Computed values

r2SCAN meta-GGA predicts that crednerite (MnCuO2) has a modulus of elasticity in shear of 45 GPa and an elastic modulus (E) of 121 GPa.
r2SCAN meta-GGA predicts that orthorhombic GaPd2Dy2 (Immm, no. 71) has a modulus of elasticity in shear of 32 GPa and an elastic modulus (E) of 88 GPa.
r2SCAN+rVV10 gives tetragonal InTe (I4/mcm) a modulus of elasticity in shear of 15 GPa and an elastic modulus (E) of 38 GPa.
r2SCAN meta-GGA predicts that orthorhombic HfGeTe3 (Pnma, no. 62) has a modulus of elasticity in shear of 10 GPa and an elastic modulus (E) of 25 GPa.
r2SCAN meta-GGA gives tetragonal Cd2Pt3 (P4/m, no. 83) a modulus of elasticity in shear of 52 GPa and an elastic modulus (E) of 143 GPa.
r2SCAN meta-GGA gives ZrNbCu (P4/nmm) a modulus of elasticity in shear of 48 GPa and an elastic modulus (E) of 130 GPa.
r2SCAN+U predicts that monoclinic MnZnAg2O4 (P2/m, no. 10) has a modulus of elasticity in shear of 40 GPa and an elastic modulus (E) of 111 GPa.
r2SCAN meta-GGA gives tetragonal Ga2CuAsTe2 (I-4m2, no. 119) a modulus of elasticity in shear of 33 GPa and an elastic modulus (E) of 83 GPa.
r2SCAN+rVV10 predicts that hexagonal TlHgAc (P63/mmc, no. 194) has a modulus of elasticity in shear of 11 GPa and an elastic modulus (E) of 32 GPa.
r2SCAN+U gives monoclinic BaFePO4F2 (P21/c, no. 14) a modulus of elasticity in shear of 44 GPa and an elastic modulus (E) of 113 GPa.
r2SCAN meta-GGA gives monoclinic SnZnO2 (C2/m, no. 12) a modulus of elasticity in shear of 16 GPa and an elastic modulus (E) of 43 GPa.
r2SCAN+D4 predicts that orthorhombic AuSbS (Pca21, no. 29) has a modulus of elasticity in shear of 15 GPa and an elastic modulus (E) of 39 GPa.
r2SCAN+rVV10 gives tetragonal Au2Mg (I4/mmm, no. 139) a modulus of elasticity in shear of 22 GPa and an elastic modulus (E) of 63 GPa.
r2SCAN+rVV10 gives tetragonal Ga4GeAs2Te (I-42m, no. 121) a modulus of elasticity in shear of 40 GPa and an elastic modulus (E) of 99 GPa.
r2SCAN meta-GGA predicts that tetragonal TcTa4 (I4/m, no. 87) has a modulus of elasticity in shear of 85 GPa and an elastic modulus (E) of 226 GPa.
r2SCAN meta-GGA gives ZrGeSi (Cmcm) a modulus of elasticity in shear of 90 GPa and an elastic modulus (E) of 218 GPa.
r2SCAN meta-GGA predicts that Re2N (P63/mmc) has a modulus of elasticity in shear of 210 GPa and an elastic modulus (E) of 540 GPa.
r2SCAN+rVV10 gives Sr2GaGeP (Cmc21) a modulus of elasticity in shear of 31 GPa and an elastic modulus (E) of 75 GPa.
r2SCAN meta-GGA predicts that tetragonal Pd4Fe3 (I4/mmm, no. 139) has a modulus of elasticity in shear of 68 GPa and an elastic modulus (E) of 181 GPa.
r2SCAN meta-GGA gives Hf2Ta2C3 (C2/m) a modulus of elasticity in shear of 157 GPa and an elastic modulus (E) of 384 GPa.
r2SCAN+rVV10 gives tetragonal Nb4TaSr2O9 (P4/mmm, no. 123) a modulus of elasticity in shear of 113 GPa and an elastic modulus (E) of 287 GPa.
r2SCAN+U predicts that rhombohedral ferric sulfate has a modulus of elasticity in shear of 36 GPa and an elastic modulus (E) of 87 GPa.
r2SCAN meta-GGA gives orthorhombic WHfSi (Pnma, no. 62) a modulus of elasticity in shear of 119 GPa and an elastic modulus (E) of 301 GPa.
r2SCAN+U predicts that tetragonal CrCuSbO6 (P42nm, no. 102) has a modulus of elasticity in shear of 89 GPa and an elastic modulus (E) of 235 GPa.